Relaxed structures from a DFT study of Mo on Si's site at the Si core of the basal 30° Shockley partial in SiC (P63mc)

They can include metastable forms and reference structures, such as a clean host or a free molecule. Learned potentials proposed many of the starting structures, and made any amorphous part.

The defect in the dipole's cell (C448MoSi447, charge +1, net moment 1 μB), relaxed in r2SCAN:
896
Lattice="19.1785 -20.1684 -0.681 18.2296 20.1684 0.7312 0 0 12.3107" pbc="T T T"
C 20.706 -0.312 0.016
Si 11.869 0.265 0.048
Si 17.145 0.312 0.035
Si 20.813 -2.2 0.137
C 15.396 -0.329 0.09
C 17.272 -17.955 0.187
Si 20.838 -17.331 0.192
C 20.888 -15.441 0.247
C 20.895 -5.354 0.244
Si 19.103 -4.729 0.231
C 19.05 -2.834 0.161
C 24.425 -2.804 0.19
Si 15.49 -2.218 0.195
Si 26.196 -2.143 0.206
C 15.554 -15.43 0.287
Si 19.116 -14.807 0.258
C 19.141 -12.912 0.291
C 24.502 -12.927 0.313
Si 15.588 -12.281 0.328
Si 20.926 -12.289 0.291
C 15.593 -10.4 0.327
C 20.932 -10.398 0.303
Si 17.37 -9.769 0.303
Si 22.713 -9.764 0.323
C 17.362 -7.877 0.286
C 22.705 -7.862 0.317
Si 15.582 -7.258 0.3
Si 20.917 -7.245 0.285
C 15.562 -5.374 0.274
Si 13.781 -4.754 0.313
Si 24.467 -4.701 0.28
C 13.742 -2.862 0.277
Si 10.249 -2.317 0.338
C 13.808 -12.894 0.371
C 10.257 -10.387 0.432
C 26.287 -10.405 0.383
Si 12.037 -9.77 0.379
Si 28.07 -9.773 0.449
C 12.033 -7.89 0.359
Si 10.252 -7.282 0.42
Si 26.282 -7.218 0.391
C 10.249 -5.412 0.423
C 26.276 -5.304 0.359
C 28.065 -7.858 0.473
Si 8.479 -4.783 0.496
Si 29.895 -4.709 0.541
C 8.486 -2.906 0.535
C 31.671 -5.354 0.591
C 29.937 -2.806 0.599
Si 4.999 -2.221 0.648
Si 8.667 0.248 0.591
C 3.219 -2.844 0.662
Si 31.752 -2.195 0.681
C 5.074 -0.327 0.746
C 31.874 -0.295 0.829
Si 3.327 0.313 0.773
Si 35.423 0.324 0.83
C 3.426 2.203 0.87
Si 7.051 2.787 0.936
Si 30.147 0.361 0.955
C 8.848 2.115 0.989
C 30.204 2.253 1.039
Si 33.747 2.853 0.963
C 7.09 4.684 0.994
Si 5.304 5.337 0.963
Si 7.112 7.858 1.039
Si 10.698 5.295 1.121
Si 32.024 5.39 1.08
C 10.69 7.21 1.122
Si 28.479 2.982 1.16
C 28.49 4.832 1.174
Si 26.707 5.427 1.25
C 26.708 7.301 1.237
Si 12.473 7.85 1.205
Si 28.487 7.912 1.179
C 12.464 9.752 1.214
Si 24.925 10.402 1.231
C 24.928 12.282 1.225
Si 12.472 12.917 1.244
C 24.996 2.253 1.33
C 12.498 4.683 1.259
C 23.181 4.754 1.329
Si 16.077 5.349 1.329
Si 21.402 5.374 1.348
C 16.053 7.246 1.284
C 21.384 7.265 1.313
Si 17.828 7.876 1.305
Si 23.152 7.9 1.289
C 17.818 9.765 1.292
C 23.149 9.778 1.268
Si 14.249 10.387 1.26
Si 19.597 10.399 1.293
C 14.253 12.29 1.278
C 19.603 12.293 1.299
Si 17.828 12.914 1.306
Si 23.158 12.91 1.27
C 17.852 14.805 1.335
C 23.173 14.792 1.3
Si 16.082 15.437 1.333
Si 21.41 15.431 1.335
C 14.341 2.19 1.425
C 19.707 2.216 1.434
Si 12.524 2.785 1.355
Si 17.917 2.837 1.431
Si 23.218 2.867 1.382
C 17.866 4.726 1.361
C 16.13 17.335 1.39
Si 17.923 17.963 1.41
C 23.336 -0.299 1.539
Si 19.805 0.321 1.541
Si 25.059 0.354 1.459
C 18.001 19.859 1.487
C 18.06 -0.321 1.579
Si 14.452 0.299 1.603
C 19.933 -17.959 1.716
Si 18.172 -17.326 1.735
C 16.393 -2.845 1.734
C 21.726 -2.824 1.699
Si 18.148 -2.21 1.689
Si 23.493 -2.185 1.695
C 12.663 -0.351 1.696
C 18.217 -15.438 1.792
Si 16.452 -14.8 1.825
Si 21.794 -14.815 1.795
C 21.819 -12.916 1.827
Si 18.254 -12.287 1.835
Si 23.607 -12.295 1.849
C 18.26 -10.4 1.841
Si 20.039 -9.767 1.839
C 14.694 -7.878 1.849
C 20.03 -7.872 1.825
Si 18.247 -7.252 1.818
C 18.224 -5.364 1.782
C 23.579 -5.337 1.821
Si 16.44 -4.738 1.795
Si 21.778 -4.72 1.777
C 27.203 -2.721 1.817
Si 12.828 -2.233 1.809
C 16.472 -12.91 1.857
Si 12.925 -12.267 1.92
C 12.927 -10.393 1.91
C 23.609 -10.398 1.868
Si 14.703 -9.767 1.869
Si 25.393 -9.764 1.912
C 25.386 -7.851 1.919
Si 12.913 -7.263 1.885
Si 23.595 -7.234 1.861
C 12.894 -5.378 1.869
Si 11.113 -4.756 1.945
Si 27.187 -4.66 1.903
Si 9.363 -9.771 1.979
C 9.362 -7.896 1.964
Si 7.589 -7.274 2.024
Si 28.964 -7.231 2.03
C 7.597 -5.399 2.046
C 28.973 -5.322 2.046
C 11.067 -2.831 1.952
Si 5.838 -4.749 2.104
Si 7.665 -2.258 2.116
Si 29.046 -2.161 2.139
Si 32.582 -4.726 2.153
C 5.875 -2.856 2.162
C 32.631 -2.826 2.216
Si 2.349 -2.209 2.211
C 7.826 -0.367 2.194
Si 34.434 -2.202 2.257
C 2.42 -0.314 2.288
Si 0.67 0.32 2.309
Si 6.026 0.287 2.275
C 34.523 -0.305 2.356
Si 32.771 0.333 2.395
Si 27.623 0.556 2.391
C 6.126 2.175 2.443
Si 4.346 2.82 2.427
C 29.265 -0.29 2.468
C 32.848 2.223 2.494
C 4.395 4.713 2.485
Si 9.781 2.726 2.619
Si 31.101 2.874 2.576
C 9.792 4.645 2.624
C 31.128 4.758 2.622
Si 8.001 5.308 2.558
C 8.008 7.22 2.583
C 27.619 2.374 2.724
Si 29.372 5.426 2.704
C 29.377 7.3 2.71
Si 9.793 7.846 2.651
C 9.787 9.753 2.677
Si 11.569 10.388 2.743
Si 25.848 2.924 2.838
C 25.827 4.794 2.807
Si 13.396 5.328 2.8
C 13.376 7.23 2.759
C 24.043 7.283 2.825
Si 15.155 7.864 2.81
Si 20.493 7.885 2.849
Si 25.816 7.907 2.783
C 15.144 9.758 2.805
C 20.486 9.771 2.831
C 25.815 9.779 2.762
Si 16.926 10.393 2.828
Si 22.261 10.404 2.812
C 11.568 12.298 2.768
C 16.932 12.291 2.84
C 22.267 12.291 2.812
Si 15.153 12.912 2.827
Si 20.495 12.915 2.838
C 11.607 2.136 2.897
C 22.357 2.229 2.941
C 15.192 4.713 2.869
C 20.528 4.736 2.899
Si 18.745 5.361 2.893
Si 24.052 5.4 2.852
C 18.721 7.255 2.852
C 15.178 14.807 2.856
C 20.516 14.802 2.868
Si 18.75 15.435 2.883
C 18.794 17.33 2.939
C 26.048 -0.25 3.014
C 17.039 2.206 2.979
Si 15.239 2.824 2.952
Si 20.575 2.848 2.959
C 15.404 -0.334 3.134
C 20.699 -0.312 3.101
Si 17.149 0.311 3.092
Si 22.443 0.335 3.059
C 19.049 -2.834 3.242
Si 20.811 -2.2 3.218
C 17.274 -17.955 3.264
Si 20.84 -17.332 3.267
C 20.889 -15.442 3.324
Si 19.117 -14.807 3.336
C 15.563 -5.375 3.348
C 20.894 -5.354 3.323
Si 19.102 -4.729 3.31
C 13.742 -2.866 3.334
C 24.445 -2.79 3.265
Si 15.491 -2.222 3.26
Si 26.229 -2.124 3.285
Si 11.792 0.255 3.296
C 15.556 -15.431 3.363
C 13.808 -12.899 3.446
C 19.142 -12.912 3.368
C 24.499 -12.925 3.39
Si 15.588 -12.283 3.403
Si 20.927 -12.289 3.368
C 15.593 -10.401 3.402
C 20.932 -10.398 3.38
Si 17.37 -9.77 3.38
Si 22.713 -9.765 3.401
C 12.033 -7.89 3.436
C 17.362 -7.878 3.362
C 22.704 -7.864 3.395
Si 15.582 -7.259 3.378
Si 20.916 -7.245 3.363
C 26.28 -5.303 3.432
Si 13.782 -4.756 3.386
Si 24.475 -4.694 3.356
C 10.256 -10.387 3.509
C 26.287 -10.406 3.46
Si 12.036 -9.77 3.455
Si 28.07 -9.774 3.525
C 28.065 -7.86 3.549
Si 10.252 -7.284 3.488
Si 26.283 -7.218 3.466
C 10.247 -5.414 3.493
Si 8.476 -4.789 3.585
Si 29.893 -4.708 3.617
C 8.474 -2.916 3.646
Si 10.229 -2.315 3.598
C 31.672 -5.354 3.667
C 3.22 -2.844 3.733
C 29.936 -2.808 3.679
Si 5 -2.221 3.717
Si 31.75 -2.191 3.762
C 5.083 -0.327 3.789
Si 3.331 0.312 3.83
Si 8.594 0.262 3.84
C 31.864 -0.294 3.92
Si 35.432 0.323 3.905
C 3.429 2.202 3.945
Si 30.113 0.359 3.995
Si 7.037 2.802 4.021
Si 33.749 2.852 4.035
Si 5.301 5.342 4.041
C 8.812 2.138 4.085
C 30.21 2.245 4.115
C 7.082 4.694 4.074
Si 7.111 7.857 4.117
C 10.218 -0.506 4.16
Si 28.481 2.934 4.242
Si 10.7 5.295 4.196
Si 32.024 5.383 4.152
C 10.691 7.21 4.199
C 12.504 4.688 4.33
C 28.487 4.804 4.256
Si 26.712 5.419 4.327
C 26.71 7.296 4.315
Si 12.473 7.849 4.282
Si 28.487 7.912 4.257
C 12.465 9.751 4.291
C 23.15 9.777 4.346
Si 14.249 10.387 4.337
Si 24.926 10.402 4.308
C 24.929 12.283 4.302
Si 12.472 12.917 4.321
Si 23.158 12.91 4.346
C 25 2.262 4.404
Si 12.537 2.795 4.426
C 17.865 4.725 4.44
C 23.183 4.754 4.406
Si 16.076 5.348 4.407
Si 21.403 5.374 4.425
C 16.052 7.244 4.362
C 21.384 7.265 4.39
Si 17.828 7.875 4.383
Si 23.153 7.899 4.366
C 17.818 9.765 4.37
Si 19.596 10.399 4.371
C 14.253 12.289 4.356
C 19.603 12.292 4.377
Si 17.828 12.913 4.384
C 17.853 14.804 4.413
C 23.174 14.793 4.373
Si 16.083 15.435 4.41
Si 21.41 15.431 4.41
Si 25.111 0.373 4.518
C 14.358 2.191 4.497
C 19.704 2.215 4.513
Si 17.914 2.835 4.509
Si 23.222 2.868 4.457
C 16.134 17.332 4.467
Si 17.926 17.963 4.488
C 23.367 -0.29 4.602
Si 19.795 0.32 4.621
C 18.007 19.859 4.566
C 18.041 -0.32 4.66
Si 14.537 0.298 4.665
C 19.936 -17.96 4.793
Si 18.174 -17.326 4.811
C 16.382 -2.842 4.813
C 21.732 -2.821 4.774
Si 18.141 -2.209 4.767
Si 23.501 -2.178 4.766
C 12.847 -0.366 4.752
C 18.218 -15.438 4.869
Si 16.451 -14.8 4.902
Si 21.791 -14.811 4.874
C 16.472 -12.909 4.934
C 21.817 -12.914 4.906
Si 18.254 -12.287 4.913
Si 23.606 -12.296 4.928
C 18.259 -10.4 4.918
C 23.609 -10.398 4.946
Si 14.708 -9.774 4.946
Si 20.038 -9.768 4.916
C 14.705 -7.892 4.926
C 20.029 -7.872 4.903
Si 18.245 -7.252 4.896
Si 23.595 -7.234 4.936
C 12.927 -5.417 4.946
C 18.221 -5.363 4.86
C 23.58 -5.337 4.894
Si 16.435 -4.736 4.873
Si 21.781 -4.718 4.853
C 27.195 -2.736 4.897
Si 12.873 -2.26 4.883
Si 12.925 -12.268 4.995
C 12.928 -10.393 4.987
Si 25.393 -9.765 4.989
C 9.364 -7.889 5.043
C 25.386 -7.852 4.994
Si 12.93 -7.283 4.963
Si 11.153 -4.836 5.019
Si 27.186 -4.668 4.979
C 11.167 -3.007 5.021
Si 9.365 -9.767 5.057
Si 7.588 -7.276 5.103
Si 28.963 -7.236 5.105
C 7.589 -5.404 5.126
C 28.97 -5.331 5.119
Si 5.828 -4.755 5.183
Si 32.585 -4.731 5.227
C 5.843 -2.869 5.241
Si 7.602 -2.25 5.198
Si 29.021 -2.161 5.201
C 32.639 -2.832 5.289
Si 2.357 -2.209 5.289
Si 34.439 -2.204 5.332
C 7.615 -0.357 5.295
C 2.441 -0.313 5.365
C 34.537 -0.307 5.427
Si 0.682 0.318 5.386
Si 5.929 0.303 5.366
Si 32.793 0.332 5.449
C 29.163 -0.266 5.485
C 6.101 2.188 5.523
Si 4.335 2.832 5.507
C 32.856 2.222 5.569
Si 31.109 2.874 5.639
C 4.389 4.72 5.564
Si 8.003 5.308 5.635
Si 9.8 2.739 5.687
C 9.797 4.652 5.701
C 31.13 4.756 5.696
C 8.008 7.22 5.661
Si 9.793 7.845 5.729
C 27.596 2.363 5.797
Si 29.375 5.427 5.771
C 13.374 7.228 5.838
C 29.378 7.299 5.784
C 9.787 9.752 5.755
C 25.816 9.78 5.839
Si 11.569 10.387 5.82
C 11.569 12.296 5.845
C 10.244 -0.515 5.9
Si 25.836 2.929 5.913
C 15.19 4.712 5.95
C 25.825 4.796 5.887
Si 13.393 5.324 5.881
Si 24.051 5.402 5.929
C 18.722 7.255 5.929
C 24.043 7.284 5.903
Si 15.154 7.863 5.888
Si 20.493 7.885 5.926
Si 25.817 7.908 5.859
C 15.144 9.757 5.883
C 20.486 9.771 5.908
Si 16.926 10.392 5.906
Si 22.262 10.404 5.889
C 16.932 12.289 5.918
C 22.268 12.292 5.889
Si 15.154 12.911 5.904
Si 20.496 12.915 5.916
C 15.18 14.804 5.933
C 20.518 14.802 5.945
C 11.638 2.154 5.956
C 22.361 2.229 6.016
Si 15.235 2.823 6.033
Si 20.576 2.848 6.036
C 20.529 4.736 5.975
Si 18.745 5.361 5.97
Si 18.752 15.435 5.961
C 18.799 17.331 6.017
C 25.966 -0.285 6.077
Si 22.454 0.336 6.124
Si 27.608 0.546 6.125
C 17.036 2.206 6.061
C 15.395 -0.33 6.245
C 20.708 -0.312 6.173
Si 11.868 0.265 6.203
Si 17.144 0.312 6.19
C 17.275 -17.955 6.341
Si 20.838 -17.332 6.347
C 19.051 -2.834 6.317
C 24.43 -2.803 6.343
Si 20.814 -2.2 6.292
C 15.555 -15.431 6.441
C 20.888 -15.442 6.403
Si 19.116 -14.807 6.414
C 19.141 -12.912 6.446
Si 20.926 -12.289 6.446
C 17.361 -7.878 6.441
Si 20.917 -7.245 6.44
C 15.562 -5.374 6.429
C 20.895 -5.354 6.399
Si 19.103 -4.729 6.387
Si 24.469 -4.702 6.433
C 13.742 -2.862 6.433
Si 15.49 -2.218 6.351
Si 26.204 -2.151 6.355
C 13.807 -12.899 6.524
C 24.501 -12.928 6.468
Si 15.587 -12.284 6.482
C 15.593 -10.401 6.482
C 20.932 -10.398 6.458
C 26.287 -10.406 6.538
Si 12.037 -9.77 6.534
Si 17.37 -9.77 6.459
Si 22.713 -9.765 6.478
C 12.033 -7.89 6.514
C 22.705 -7.862 6.472
Si 15.582 -7.259 6.456
Si 26.282 -7.222 6.543
C 26.276 -5.309 6.509
Si 13.781 -4.754 6.469
Si 10.249 -2.317 6.493
C 10.257 -10.388 6.586
Si 28.07 -9.774 6.604
C 28.065 -7.859 6.628
Si 10.252 -7.283 6.575
C 10.249 -5.412 6.578
C 31.674 -5.359 6.742
Si 8.479 -4.783 6.652
Si 29.897 -4.722 6.68
C 8.486 -2.906 6.691
C 29.943 -2.827 6.726
Si 8.667 0.248 6.746
C 3.219 -2.844 6.818
Si 4.999 -2.221 6.804
Si 31.757 -2.203 6.826
C 5.074 -0.327 6.902
Si 3.327 0.312 6.929
C 31.897 -0.304 6.965
Si 35.437 0.323 6.976
Si 30.176 0.352 6.99
C 3.426 2.203 7.026
C 8.848 2.115 7.144
Si 7.051 2.787 7.092
Si 33.75 2.853 7.11
C 7.09 4.684 7.15
Si 5.304 5.337 7.118
C 30.21 2.24 7.18
Si 32.023 5.383 7.227
Si 7.112 7.857 7.194
Si 28.49 2.977 7.306
C 28.493 4.827 7.328
Si 10.698 5.295 7.277
C 10.69 7.21 7.278
Si 28.488 7.91 7.333
C 12.498 4.683 7.414
Si 26.71 5.424 7.404
C 16.053 7.245 7.439
C 26.709 7.298 7.393
Si 12.473 7.85 7.36
Si 23.153 7.898 7.443
C 12.465 9.752 7.369
C 17.818 9.765 7.447
C 23.149 9.777 7.423
Si 14.249 10.386 7.415
Si 19.597 10.399 7.448
Si 24.925 10.402 7.386
C 14.254 12.287 7.433
C 24.928 12.282 7.38
Si 12.474 12.913 7.397
Si 23.158 12.91 7.426
C 24.999 2.252 7.483
Si 12.524 2.785 7.51
Si 23.219 2.867 7.536
C 17.866 4.726 7.517
C 23.183 4.753 7.484
Si 16.077 5.349 7.484
Si 21.403 5.374 7.502
C 21.384 7.265 7.468
Si 17.828 7.875 7.461
C 19.603 12.292 7.454
Si 17.828 12.913 7.461
C 17.853 14.804 7.49
C 23.173 14.792 7.455
Si 16.083 15.435 7.487
Si 21.41 15.431 7.49
C 16.134 17.332 7.545
Si 25.067 0.355 7.608
C 14.341 2.19 7.58
C 19.707 2.216 7.589
Si 17.917 2.837 7.586
Si 17.927 17.963 7.565
C 18.011 19.859 7.641
C 18.059 -0.322 7.734
C 23.345 -0.3 7.692
Si 19.804 0.321 7.696
Si 18.148 -2.21 7.844
Si 23.497 -2.186 7.848
Si 14.452 0.299 7.758
C 19.932 -17.959 7.872
Si 18.172 -17.326 7.89
C 18.217 -15.438 7.947
C 18.225 -5.364 7.937
Si 16.44 -4.738 7.95
Si 21.778 -4.72 7.932
C 16.393 -2.846 7.89
C 21.728 -2.824 7.854
C 12.663 -0.351 7.851
Si 16.45 -14.801 7.98
Si 21.794 -14.815 7.951
C 16.472 -12.911 8.012
C 21.819 -12.916 7.983
Si 18.254 -12.288 7.99
Si 23.607 -12.295 8.005
C 18.26 -10.401 7.996
C 23.609 -10.398 8.023
Si 14.703 -9.768 8.024
Si 20.039 -9.768 7.994
C 14.694 -7.879 8.004
C 20.03 -7.872 7.98
Si 12.913 -7.263 8.041
Si 18.247 -7.252 7.973
Si 23.595 -7.234 8.016
C 12.894 -5.378 8.024
C 23.579 -5.337 7.975
C 27.188 -2.747 7.968
Si 12.828 -2.233 7.964
Si 12.925 -12.269 8.073
C 12.928 -10.394 8.065
Si 9.363 -9.771 8.133
Si 25.393 -9.765 8.068
C 9.362 -7.897 8.119
C 25.386 -7.852 8.073
Si 11.113 -4.756 8.1
Si 27.179 -4.678 8.055
C 11.067 -2.831 8.107
Si 7.589 -7.274 8.179
Si 28.965 -7.233 8.185
C 7.597 -5.399 8.201
C 28.973 -5.32 8.198
Si 29.022 -2.231 8.236
Si 5.838 -4.749 8.26
Si 32.583 -4.734 8.302
C 5.875 -2.856 8.317
Si 7.665 -2.258 8.272
C 7.826 -0.367 8.35
C 32.633 -2.835 8.363
Si 2.349 -2.209 8.367
Si 34.438 -2.204 8.408
C 29.257 -0.372 8.435
C 2.421 -0.314 8.445
Si 6.026 0.287 8.431
C 34.54 -0.307 8.5
Si 0.671 0.319 8.466
Si 32.796 0.337 8.516
Si 27.619 0.55 8.549
C 6.126 2.175 8.598
C 32.85 2.222 8.646
Si 4.346 2.82 8.583
C 4.395 4.713 8.641
Si 31.104 2.873 8.715
Si 8.001 5.308 8.713
C 8.008 7.22 8.739
Si 9.781 2.726 8.774
C 9.792 4.645 8.78
C 31.127 4.757 8.774
Si 9.793 7.846 8.807
C 9.787 9.753 8.833
C 27.628 2.371 8.869
Si 29.37 5.427 8.858
C 13.376 7.23 8.915
C 29.377 7.3 8.865
Si 25.816 7.909 8.937
C 25.815 9.78 8.917
Si 11.569 10.388 8.898
C 11.569 12.298 8.923
Si 25.845 2.922 8.992
C 15.192 4.713 9.024
C 25.829 4.791 8.962
Si 13.396 5.328 8.955
Si 18.745 5.361 9.048
Si 24.052 5.399 9.007
C 18.721 7.255 9.007
C 24.043 7.282 8.98
Si 15.155 7.864 8.966
Si 20.493 7.885 9.004
C 15.144 9.758 8.961
C 20.486 9.771 8.986
Si 16.926 10.393 8.984
Si 22.262 10.404 8.967
C 16.932 12.29 8.996
C 22.267 12.291 8.967
Si 15.154 12.911 8.982
Si 20.495 12.915 8.994
C 15.178 14.805 9.011
C 20.516 14.802 9.023
Si 18.75 15.435 9.039
C 11.607 2.136 9.052
C 17.038 2.206 9.134
C 22.356 2.229 9.094
Si 15.239 2.824 9.107
Si 20.574 2.848 9.114
C 20.528 4.736 9.053
C 18.794 17.33 9.095
C 26.057 -0.256 9.168
Si 17.149 0.311 9.247
Si 22.441 0.335 9.21
C 15.404 -0.334 9.289
C 20.698 -0.312 9.253
C 17.271 -17.956 9.42
Si 20.839 -17.332 9.423
C 19.049 -2.834 9.397
C 24.444 -2.791 9.421
Si 15.491 -2.222 9.416
Si 20.811 -2.2 9.372
Si 26.228 -2.134 9.44
C 15.553 -15.432 9.519
C 20.889 -15.442 9.48
Si 19.116 -14.807 9.491
C 19.141 -12.913 9.524
C 24.5 -12.924 9.546
Si 20.926 -12.29 9.524
C 20.932 -10.398 9.535
Si 17.37 -9.77 9.535
C 17.362 -7.878 9.517
Si 15.582 -7.259 9.533
Si 20.916 -7.246 9.518
C 15.563 -5.375 9.503
C 20.894 -5.354 9.478
Si 13.782 -4.756 9.541
Si 19.102 -4.729 9.465
Si 24.473 -4.697 9.512
C 13.742 -2.866 9.489
Si 11.792 0.255 9.452
C 13.807 -12.899 9.601
Si 15.587 -12.283 9.558
C 15.593 -10.401 9.557
C 26.287 -10.405 9.616
Si 12.037 -9.77 9.61
Si 22.713 -9.765 9.556
C 12.033 -7.89 9.591
C 22.704 -7.864 9.55
Si 10.252 -7.284 9.643
Si 26.282 -7.221 9.623
C 10.247 -5.414 9.648
C 26.277 -5.308 9.59
C 10.256 -10.386 9.664
Si 28.07 -9.773 9.681
C 28.066 -7.858 9.706
Si 8.476 -4.789 9.74
C 31.668 -5.347 9.823
Si 29.888 -4.709 9.774
C 8.474 -2.916 9.801
C 29.92 -2.783 9.833
Si 10.229 -2.315 9.754
C 3.22 -2.844 9.889
Si 5 -2.221 9.873
Si 31.76 -2.218 9.909
C 5.083 -0.327 9.945
C 31.918 -0.331 10.035
Si 3.331 0.312 9.986
Si 8.594 0.263 9.996
Mo 30.001 0.296 10.143
Si 35.428 0.323 10.06
C 3.428 2.202 10.101
C 8.813 2.138 10.24
Si 7.037 2.802 10.177
Si 33.746 2.852 10.192
C 7.083 4.695 10.229
Si 5.301 5.342 10.196
C 10.218 -0.506 10.315
C 30.201 2.324 10.294
Si 32.022 5.383 10.308
Si 7.111 7.857 10.272
Si 28.459 2.961 10.404
C 28.477 4.823 10.412
Si 10.7 5.295 10.351
C 10.691 7.21 10.354
Si 12.473 7.85 10.438
Si 28.486 7.913 10.412
C 12.465 9.752 10.447
C 12.504 4.688 10.485
Si 26.704 5.429 10.484
C 16.052 7.245 10.517
C 21.384 7.265 10.545
C 26.706 7.302 10.471
Si 17.828 7.875 10.539
Si 23.152 7.899 10.521
C 17.818 9.765 10.525
C 23.15 9.778 10.501
Si 14.248 10.387 10.493
Si 19.596 10.399 10.526
Si 24.926 10.403 10.463
C 14.251 12.291 10.511
C 19.603 12.292 10.532
C 24.929 12.283 10.457
Si 12.47 12.918 10.476
Si 17.828 12.914 10.539
Si 23.158 12.91 10.501
C 23.174 14.793 10.528
C 24.999 2.261 10.556
Si 12.537 2.795 10.582
Si 23.22 2.868 10.611
C 17.865 4.725 10.595
C 23.182 4.754 10.561
Si 16.076 5.348 10.562
Si 21.402 5.375 10.579
C 17.852 14.805 10.569
Si 16.082 15.435 10.566
Si 21.41 15.432 10.565
C 16.13 17.334 10.624
Si 17.924 17.963 10.644
C 23.358 -0.291 10.75
Si 25.1 0.37 10.671
C 14.358 2.191 10.652
C 19.704 2.215 10.668
Si 17.914 2.835 10.665
C 18.003 19.859 10.724
C 18.041 -0.32 10.814
Si 14.537 0.298 10.82
Si 19.795 0.32 10.775
C 19.935 -17.96 10.949
C 21.731 -2.821 10.929
Si 18.141 -2.209 10.922
Si 23.499 -2.178 10.922
C 12.848 -0.366 10.908
Si 18.172 -17.327 10.968
C 18.217 -15.438 11.025
Si 21.791 -14.811 11.029
C 18.221 -5.363 11.015
Si 16.435 -4.736 11.028
Si 21.78 -4.719 11.009
C 16.382 -2.842 10.968
Si 12.873 -2.26 11.038
Si 16.45 -14.801 11.058
C 16.471 -12.909 11.09
C 21.817 -12.914 11.061
Si 18.253 -12.287 11.068
Si 23.606 -12.295 11.083
C 12.929 -10.392 11.142
C 18.259 -10.4 11.074
C 23.609 -10.398 11.102
Si 14.708 -9.773 11.102
Si 20.038 -9.768 11.072
Si 25.393 -9.764 11.146
C 14.705 -7.891 11.081
C 20.029 -7.872 11.058
Si 12.93 -7.283 11.118
Si 18.245 -7.252 11.051
Si 23.595 -7.234 11.092
C 12.927 -5.417 11.101
C 23.58 -5.337 11.05
Si 27.179 -4.672 11.137
C 27.181 -2.74 11.055
Si 12.926 -12.267 11.151
Si 9.365 -9.767 11.212
C 9.364 -7.888 11.198
C 25.386 -7.851 11.152
Si 11.153 -4.836 11.174
C 11.167 -3.007 11.176
Si 7.587 -7.276 11.258
Si 28.963 -7.232 11.263
C 7.589 -5.404 11.281
C 28.969 -5.321 11.28
Si 5.828 -4.755 11.338
Si 32.583 -4.731 11.387
C 5.843 -2.869 11.397
Si 7.602 -2.25 11.354
Si 2.356 -2.209 11.445
Si 28.991 -2.186 11.388
C 7.615 -0.357 11.45
C 32.632 -2.833 11.45
Si 34.432 -2.203 11.488
C 2.438 -0.313 11.521
Si 0.678 0.318 11.543
Si 5.929 0.303 11.522
C 34.519 -0.305 11.583
Si 32.773 0.346 11.628
C 6.101 2.188 11.678
C 32.849 2.228 11.728
Si 4.335 2.832 11.663
C 4.389 4.721 11.719
C 29.087 -0.302 11.805
Si 9.8 2.739 11.842
Si 31.111 2.896 11.824
Si 8.003 5.309 11.79
C 8.008 7.221 11.817
C 9.797 4.652 11.857
C 31.131 4.772 11.861
Si 29.371 5.434 11.931
C 29.377 7.304 11.94
Si 9.793 7.846 11.884
C 9.787 9.753 11.91
C 27.586 2.376 11.953
C 25.819 4.802 12.042
Si 13.394 5.325 12.036
C 13.374 7.228 11.994
Si 15.154 7.864 12.044
Si 25.815 7.911 12.015
C 15.143 9.758 12.038
C 25.815 9.783 11.995
Si 11.569 10.388 11.976
Si 22.262 10.404 12.044
C 11.568 12.299 12.001
C 22.268 12.293 12.045
C 10.244 -0.515 12.055
C 11.638 2.154 12.112
Si 25.828 2.937 12.07
C 15.19 4.712 12.105
C 20.529 4.736 12.131
Si 18.745 5.361 12.125
Si 24.046 5.405 12.085
C 18.722 7.255 12.084
C 24.041 7.287 12.059
Si 20.493 7.885 12.081
C 20.486 9.771 12.064
Si 16.926 10.393 12.061
C 16.931 12.29 12.073
Si 15.153 12.912 12.06
Si 20.496 12.915 12.071
C 15.178 14.806 12.089
C 20.518 14.803 12.101
Si 18.751 15.436 12.117
C 25.924 -0.289 12.221
C 17.036 2.206 12.216
C 22.361 2.23 12.171
Si 15.235 2.823 12.188
Si 20.577 2.848 12.191
C 18.797 17.331 12.173
Si 22.452 0.335 12.279
Si 27.534 0.567 12.357
